Calculated properties

| crystal | case | functional | remark | result |
|---|---|---|---|---|
| H3PO4-mediated Si–N bond breaking with H3O⁺ participation in the Si(NH2)3-NH2 cluster model of SiN_x in aqueous media | associative mechanism, 3 additional explicit waters, preformed etchant complex at 1 mol/L | r2SCAN-D4/SMD//B3LYP-D4 | this method missed its lab check; the change with temperature is unreliable; ωB97M-V's Si-N barriers are far below those from measured etch rates | base-10 logarithm of the per-bond Eyring rate in s⁻¹ at 80 °C and a pre-associated etchant concentration of 1 mol L⁻¹ 4.6; base-10 logarithm of the per-bond Eyring rate in s⁻¹ at 160 °C and a pre-associated etchant concentration of 1 mol L⁻¹ 6.3 |
| the aqueous cleavage of the Si-N bond of Si(NH2)3-NH2 (a cluster model of silicon nitride) by water (helped by H3PO4) | 3 further explicit waters, etchant at 1 mol/L, associative path | DLPNO-CCSD(T)/CBS//B3LYP-D4 plus ωB97M-V/SMD solvation | this method missed its lab check; the change with temperature is unreliable; ωB97M-V's Si-N barriers are far below those from measured etch rates | log10 of the reaction rate per bond in 1/s from the Eyring equation at 80 °C with 1 M etchant 6.2; log10 of the reaction rate per bond in 1/s from the Eyring equation at 160 °C with 1 M etchant 7.5 |
| the aqueous cleavage of the Si-Ge bond of SiH(GeH3)(OH)-GeH3 (a cluster model of SiGe) by HF with H3O⁺ | 3 further explicit waters, etchant at 1 mol/L, its parts already together, associative path | ωB97M-V/C-PCM//B3LYP-D4 | this method missed its lab check; the change with temperature is unreliable; ωB97M-V's barriers for Ge and SiGe are far above those from measured etch rates | base-10 logarithm of the per-bond Eyring rate in s⁻¹ at 80 °C and a pre-associated etchant concentration of 1 mol L⁻¹ -6.0 |
| Si-H oxidation in SiH(SiH3)2-H by H2O2 with HF in water (Si cluster model) | one-step oxidation by 1 molar preassociated etchant with 3 added explicit waters | LC-ωPBE-D3(BJ)/SMD//B3LYP-D4 | this method missed its lab check; the change with temperature is unreliable | base-10 logarithm of the per-bond Eyring rate in s⁻¹ at 80 °C and a pre-associated etchant concentration of 1 mol L⁻¹ -12.9 |
| aqueous-phase attack of the HF2⁻ ion that cleaves the Si–N bond of Si(NH2)3-NH2 (a cluster representing silicon nitride) | +1 explicit H2O, [etchant] = 1 M, associative route | DLPNO-CCSD(T)/CBS//B3LYP-D4 plus ωB97M-V/SMD solvation | this method missed its lab check; the change with temperature is unreliable; with so few waters the barrier may be far off; ωB97M-V's Si-N barriers are far below those from measured etch rates | log10 of the reaction rate per bond in 1/s from the Eyring equation at 80 °C with 1 M etchant 2.1 |
| the aqueous cleavage of the Si-O bond of Si(CH2CH2CF3)(CH3)2-OSiH3 (a cluster model of a silylated oxide or low-k film) by acid hydrolysis with H3O⁺ | 3 further explicit waters, etchant at 1 mol/L, associative path | PBE0-D3(BJ)/SMD//B3LYP-D4 | this method missed its lab check; the change with temperature is unreliable; probably too high, as the hydronium must stay beside the bond | log10 of the reaction rate per bond in 1/s from the Eyring equation at 80 °C with 1 M etchant -3.8; log10 of the reaction rate per bond in 1/s from the Eyring equation at 160 °C with 1 M etchant -2.5 |
| cleavage of the Si–Si bond in the Si cluster model Si(SiH3)(OH)2-SiH3 by aqueous OH⁻ | +1 explicit H2O, [etchant] = 1 M, associative route | LC-ωPBE-D3(BJ)/SMD//B3LYP-D4 | this method missed its lab check; the change with temperature is unreliable; with so few waters the barrier may be far off | log10 of the reaction rate per bond in 1/s from the Eyring equation at 80 °C with 1 M etchant 6.5 |
| the aqueous cleavage of the Si-O bond of Si(OSiH3)(OH)2-OH (a cluster model of SiO2) by F⁻ with NH4⁺ | 3 further explicit waters, etchant at 1 mol/L, its parts already together, associative path | PBE0-D3(BJ)/SMD//B3LYP-D4 | this method missed its lab check; the change with temperature is unreliable | base-10 logarithm of the per-bond Eyring rate in s⁻¹ at 80 °C and a pre-associated etchant concentration of 1 mol L⁻¹ 2.9 |
| aqueous cleavage of the Si-O bond of Si(OH)F2-OH by F⁻ with NH4⁺ | associative mechanism, 3 additional explicit waters, preformed etchant complex at 1 mol/L | LC-ωPBE-D3(BJ)/SMD//B3LYP-D4 | this method missed its lab check; the change with temperature is unreliable | base-10 logarithm of the per-bond Eyring rate in s⁻¹ at 80 °C and a pre-associated etchant concentration of 1 mol L⁻¹ 4.6 |
| breaking of the germanium–silicon bond of GeH2(OH)-SiH3, a cluster mimicking SiGe, by the F⁻ anion with the NH4⁺ cation in water | associative mechanism, 3 additional explicit waters, preformed etchant complex at 1 mol/L | ωB97M-V/C-PCM//B3LYP-D4 | this method missed its lab check; the change with temperature is unreliable; ωB97M-V's barriers for Ge and SiGe are far above those from measured etch rates | base-10 logarithm of the per-bond Eyring rate in s⁻¹ at 80 °C and a pre-associated etchant concentration of 1 mol L⁻¹ -8.8 |
| the aqueous cleavage of the Si-F bond of Si(OH)3-F by water | no further explicit waters, etchant at 1 mol/L, associative path | LC-ωPBE-D3(BJ)/SMD//B3LYP-D4 | this method missed its lab check; the change with temperature is unreliable | log₁₀(k_TST/s⁻¹) per bond (pure H₂O, 80 °C) -7.4; log₁₀(k_TST/s⁻¹) per bond (pure H₂O, 160 °C) -4.6 |
| H3PO4 attack on an AlCl2(H2O)-OAl(OH)2(H2O) cluster representing Al2O3 with Al–O bond rupture in aqueous medium | microsolvated by 3 extra waters, 1 mol/L etchant, metal binds the entering ligand first | ωB97M-V/C-PCM//B3LYP-D4 | this method missed its lab check; the change with temperature is unreliable; the metal has fewer neighbors than in many solids, so may react far more easily than its film; the metal may hold too few waters; ωB97M-V's barriers on metals are below measured ones; forms with a further bridge, which can be much lower, were left out | log10 of the reaction rate per bond in 1/s from the Eyring equation at 80 °C with 1 M etchant 5.7; log10 of the reaction rate per bond in 1/s from the Eyring equation at 160 °C with 1 M etchant 6.9 |